| Compound | Space group | Theory | Result |
|---|---|---|---|
| Ca2MgAuN | P4/mmm | r²SCAN | interband ε2 at 0.5 eV 36; interband ε2 at 0.75 eV 30; interband ε2 at 1 eV 13; interband ε2 at 1.25 eV 6.1; interband ε2 at 1.5 eV 3.6; interband ε2 at 2 eV 2.2 |
| La2Ta3Si4 | P21/c | r²SCAN | interband ε2 at 3 eV 15; interband ε2 at 5 eV 11 |
| AgCuAs2Se4 | Fmm2 | r2SCAN+rVV10 | interband ε2 at 0.5 eV 114; interband ε2 at 0.75 eV 84; interband ε2 at 1 eV 54; interband ε2 at 1.25 eV 31; interband ε2 at 1.5 eV 21; interband ε2 at 2 eV 13 |
| Ba3Ga2Si4 | C2/m | r²SCAN | interband ε2 at 3 eV 12; interband ε2 at 5 eV 7.8 |
| Fe15Co | Pm-3m | r²SCAN | interband ε2 at 3 eV 15; interband ε2 at 5 eV 6.0 |
| Y4AlTe3 | Cmmm | r2SCAN+rVV10 | interband ε2 at 3 eV 6.0; interband ε2 at 5 eV 8.5 |
| Cs2TlCu2Cl6 | C2/m | r2SCAN+U+rVV10 | interband ε2 at 0.5 eV 0.01; interband ε2 at 0.75 eV 1.4; interband ε2 at 1 eV 3.6; interband ε2 at 1.25 eV 3.7; interband ε2 at 1.5 eV 1.4; interband ε2 at 2 eV 1.2 |
| Sr2RhGa7 | P-4m2 | r²SCAN | interband ε2 at 3 eV 14; interband ε2 at 5 eV 7.7 |
| Ca3Mg7Ir4 | C2/m | r²SCAN | interband ε2 at 3 eV 12; interband ε2 at 5 eV 2.9 |
| CaRu2B2 | C2/c | r²SCAN | interband ε2 at 0.5 eV 64; interband ε2 at 0.75 eV 34; interband ε2 at 1 eV 23; interband ε2 at 1.25 eV 19; interband ε2 at 1.5 eV 18; interband ε2 at 2 eV 15 |
| Rb4Ag3Cl10 | I4/mmm | r2SCAN+rVV10 | interband ε2 at 3 eV 0.19; interband ε2 at 5 eV 0.03 |
| Ba2Rh2Ga3 | C2/m | r²SCAN | interband ε2 at 3 eV 12; interband ε2 at 5 eV 5.2 |
| MgIn4Bi | Cmcm | r²SCAN | interband ε2 at 3 eV 7.4; interband ε2 at 5 eV 1.6 |
| La3CoC4 | C2/m | r²SCAN | interband ε2 at 0.5 eV 44; interband ε2 at 0.75 eV 41; interband ε2 at 1 eV 36; interband ε2 at 1.25 eV 27; interband ε2 at 1.5 eV 20; interband ε2 at 2 eV 13 |
| skutterudite BaRu4Sb12 | - | r²SCAN | interband ε2 at 0.5 eV 32; interband ε2 at 0.75 eV 13; interband ε2 at 1 eV 10; interband ε2 at 1.25 eV 7.0; interband ε2 at 1.5 eV 4.1; interband ε2 at 2 eV 15 |
| CePu2O4 | Fd-3m | r2SCAN+U | interband ε2 at 3 eV 2.1; interband ε2 at 5 eV 1.4 |
| Sr2RhCu3 | Fmmm | r²SCAN | interband ε2 at 3 eV 11; interband ε2 at 5 eV 3.4 |
| beta-ZrNiH | Cmcm | r²SCAN | interband ε2 at 0.5 eV 50; interband ε2 at 0.75 eV 38; interband ε2 at 1 eV 30; interband ε2 at 1.25 eV 25; interband ε2 at 1.5 eV 24; interband ε2 at 2 eV 21 |
| NiPd4Zn3 | P4/mmm | r²SCAN | interband ε2 at 0.5 eV 63; interband ε2 at 0.75 eV 52; interband ε2 at 1 eV 38; interband ε2 at 1.25 eV 26; interband ε2 at 1.5 eV 23; interband ε2 at 2 eV 18 |
| YCu4Al | Cmmm | r²SCAN | interband ε2 at 0.5 eV 86; interband ε2 at 0.75 eV 47; interband ε2 at 1 eV 26; interband ε2 at 1.25 eV 22; interband ε2 at 1.5 eV 15; interband ε2 at 2 eV 6.9 |
| Sc3PtAl3Sn2 | P-62m | r²SCAN | interband ε2 at 0.5 eV 19; interband ε2 at 0.75 eV 11; interband ε2 at 1 eV 14; interband ε2 at 1.25 eV 20; interband ε2 at 1.5 eV 20; interband ε2 at 2 eV 22 |
| LaTiPd6 | P4/mmm | r²SCAN | interband ε2 at 3 eV 25; interband ε2 at 5 eV 9.5 |
| IrZn8Ga2 | C2/m | r²SCAN | interband ε2 at 3 eV 22; interband ε2 at 5 eV 6.2 |
| RuAl3 | Cmcm | r²SCAN | interband ε2 at 0.5 eV 8.8; interband ε2 at 0.75 eV 12; interband ε2 at 1 eV 17; interband ε2 at 1.25 eV 25; interband ε2 at 1.5 eV 24; interband ε2 at 2 eV 13 |